Pca2_1 HfO₂ (111) slab in vacuum (5 cation layers), polar axis c, with 1 HF taken up on each face per 45 Å² cell by r2SCAN+rVV10 (remark: the same calculation in HSE06 missed its lab check; sensitive to the arrangement of H; the k-mesh can miss a band edge) → ionisation potential from the bulk valence band maximum at the positively polarised face 6.65 eV, bulk-based ionization potential (IP) of the negative polar face 8.84 eV
one N atom on unsupported pristine monolayer WS₂ in the 1H phase, where it lands by HSE06-D3(BJ) on r2SCAN+rVV10 geometries → net magnetic moment 1 μB, calculated band gap at Γ for a periodic sheet of 81 atoms 1.50 eV
gas-phase dissociative electron attachment e⁻ + SeH(SiMe3) → SeH + SiMe3⁻ by r2SCAN-D4//ωB97X-D3(BJ) (remark: not checked against measurements) → thermochemical onset at 0 K 2.73 eV
clean Ru(0001) compared with amorphous SiO₂ with an OH density of 4.1 nm⁻², initial uptake of MoCl5 after the inhibitor acetylacetone (enol) (100 Pa; a full layer wherever it stays), precursor at 10 Pa by transition-state theory on rev-vdW-DF2//r2SCAN+rVV10 (no better than guessing on published processes) (remark: this method missed its lab check on sticking probabilities; first steps on ideal surfaces, not a film's selectivity; one patch of a glass that a learned potential made; the slab has a lower form; this approach missed its lab check on selectivity; uptake on Ru(0001) is rough; uptake on SiO2 may be too low) → log10 of the relative uptake rate on Ru(0001) versus SiO₂ at 250 °C 2.0, log10 of the relative uptake rate on Ru(0001) versus SiO₂ at 400 °C 2.4, log10 of the relative uptake rate on Ru(0001) versus SiO₂ at 550 °C 2.2